Simulation summary

We ran RPBE + defect scattering theory on Mn on a lattice site in Ir (space group #225) (remark: spin-orbit coupling would change it; the functionals differ widely) and found that its residual resistivity in the dilute limit is 2.12 μΩ cm per at.%.